Within rev-vdW-DF2, Pb3ZrSn2O9 (space group P4mm) (on the lattice of Pb3ZrTi2O9) is found to have a mean NN distance of 2.116 Å and a mean radius of the first coordination shell around the tin site of 1.988 Å. Within PBEsol, intermetallic Ti10CuSn6 (space group No. 162) (+1.5% shear strain between [1-100] and [11-20]) is found to have a mean NN distance of 2.649 Å, a minimum distance from Sn to its nearest neighbors of 2.732 Å and a maximum distance from Sn to its first-shell neighbors of 3.405 Å. Within PBE+D3(BJ), titanium tin selenide (TiSnSe4) (space group No. 164) (+1.5% biaxial strain in the (0001) plane, other dimensions held) is found to have a mean NN distance of 2.650 Å, a minimum distance from Sn to its nearest neighbors of 2.701 Å and a maximum distance from Sn to its first-shell neighbors of 2.701 Å. potassium tin oxide (K2SnO2) (space group No. 71) (on the lattice of K2ZnO2) was studied in PBEsol, where its mean NN distance equals 2.312 Å and its average distance from the Sn site to its 4 nearest neighbors equals 2.138 Å. Within LDA, theta-Al2O3 (+1.6% uniaxial strain along [010], other dimensions held) is found to have a mean NN distance of 1.785 Å, a minimum distance from O to its nearest neighbors of 1.755 Å and a maximum distance from O to its first-shell neighbors of 2.005 Å. Within PBEsol, GeO8Si2Sn (space group No. 6) (+1.5% biaxial strain in the (001) plane, other dimensions held) is found to have a mean NN distance of 1.849 Å, a minimum distance from Si to its nearest neighbors of 1.795 Å and a maximum distance from Si to its first-shell neighbors of 1.880 Å. Within PBE, a nanosheet of SSeZr (on the lattice of PtSSe) is found to have a mean NN distance of 2.597 Å, a thickness between the outermost atoms of 3.096 Å and an average distance from the Zr site to its 6 nearest neighbors of 2.621 Å. A nanosheet of tungsten molybdenum selenide (W2MoSe6) (on the lattice of W2MoS6) was studied in PBEsol, where its mean NN distance equals 2.499 Å, its thickness between the outermost atoms equals 3.447 Å and its average distance from the Se site to its 3 nearest neighbors equals 2.501 Å. Within rev-vdW-DF2, tungsten molybdenum selenide (WMo2Se6) (space group No. 156) (on the lattice of WMo2S6) is found to have a mean NN distance of 2.504 Å and an average distance from the Se site to its 3 nearest neighbors of 2.504 Å. A sheet of GeBi2Te4 (+2% biaxial strain in its plane) was studied in PBEsol, where its mean NN distance equals 3.016 Å, its thickness between the outermost atoms equals 10.90 Å, its minimum distance from Ge to its nearest neighbors equals 2.840 Å and its maximum distance from Ge to its first-shell neighbors equals 2.840 Å. Within PBEsol, barium zirconium oxide (BaZrO3) (space group No. 140) (-1.5% uniaxial strain along [001], other dimensions held) is found to have a mean NN distance of 2.233 Å and a minimum distance from Ba to its nearest neighbors of 2.853 Å. Within PBEsol, a nanosheet of strontium zirconium telluride (SrZrTe6) (+1.2% biaxial strain in its plane) is found to have a mean NN distance of 3.083 Å, a thickness between the outermost atoms of 9.089 Å, a minimum distance from Zr to its nearest neighbors of 2.940 Å and a maximum distance from Zr to its first-shell neighbors of 3.209 Å. Within PBEsol, lanthanum aluminum oxide (LaAlO3) (space group No. 74) (+2.25% shear strain between [100] and [010]) is found to have a mean NN distance of 2.013 Å, a minimum distance from O to its nearest neighbors of 1.897 Å and a maximum distance from O to its first-shell neighbors of 1.904 Å. MnFePtPd (space group Cmmm) (+2% biaxial strain in the (001) plane, other dimensions held) was studied in PBEsol, where its mean NN distance equals 2.639 Å, its minimum distance from Mn to its nearest neighbors equals 2.687 Å and its maximum distance from Mn to its first-shell neighbors equals 2.771 Å. Within r²SCAN, a nanosheet of zinc cadmium bromide (Zn3CdBr8) is found to have a mean NN distance of 2.646 Å, a thickness between the outermost atoms of 3.012 Å, a unit-cell edge length a of 7.648 Å and an average distance from the Cd site to its 6 nearest neighbors of 2.754 Å. Within PBE, intermetallic IrCu3 (space group No. 166) (on the lattice of IrCo3) is found to have a mean NN distance of 2.517 Å and an average distance from the Cu site to its 12 nearest neighbors of 2.570 Å. C2Hf2NTi (space group No. 156) (on the lattice of Hf2ZrC2N) was studied in PBE, where its mean NN distance equals 2.291 Å and its average distance from the Ti site to its 6 nearest neighbors equals 2.281 Å. A nanosheet of CrSSe was studied in PBE, where its mean NN distance equals 2.386 Å, its thickness between the outermost atoms equals 2.854 Å, its unit-cell edge length a equals 3.379 Å and its average distance from the Cr site to its 6 nearest neighbors equals 2.422 Å. Within PBE, scandium gallium nitride (Sc4GaN5) (space group No. 139) (on the lattice of Sc4InN5) is found to have a mean NN distance of 2.242 Å and an average distance from the Ga site to its 6 nearest neighbors of 2.259 Å. Within PBEsol, intermetallic BaGa2 (space group No. 191) (on the lattice of CaGa2) is found to have a mean NN distance of 2.728 Å and an average distance from the Ba site to its 12 nearest neighbors of 3.184 Å. AlF7Na2Ni weberite (+2.4% shear strain between [100] and [001]) was studied in PBEsol, where its mean NN distance equals 1.934 Å, its minimum distance from Ni to its nearest neighbors equals 1.962 Å and its maximum distance from Ni to its first-shell neighbors equals 1.987 Å. C2Ge2Si3Sn (space group No. 6) (+1.2% shear strain between [001] and [010]) was studied in r²SCAN, where its mean NN distance equals 2.083 Å and its minimum distance from Ge to its nearest neighbors equals 2.374 Å. Within PBE, intermetallic LaYRh6Al4 (space group No. 191) (on the lattice of LaYRh6Sn4) is found to have a mean NN distance of 2.768 Å and an average distance from the Al site to its 6 nearest neighbors of 2.656 Å. Within PBEsol, rock-salt TlCl (space group Fm-3m) (on the lattice of KCl) is found to have a mean NN distance of 3.115 Å and an average distance from the Tl site to its 6 nearest neighbors of 3.115 Å.